| formula | symmetry | case | theory | remark | top zone-centre optical mode [cm⁻¹] |
|---|---|---|---|---|---|
| Ge3 N8 Si3 | P-6, No. 174 | -1% strain applied along the [0001] axis | PBEsol | without LO-TO splitting | 984 |
| Fe2 Mn1 | P-3m1, No. 164 | under biaxial strain of -1.5% in the (0001) plane | LDA | without LO-TO splitting | 302 |
| In2Hf2O7 | C2/m | - | MACE-MPA-0 (machine-learned potential) | without LO-TO splitting | 824 |
| Br2 P1 Pb2 Rb1 | P-6m2, No. 187 | under biaxial strain of -2% in the (0001) plane | PET-MAD-S 1.6 (machine-learned potential) | without LO-TO splitting | 229 |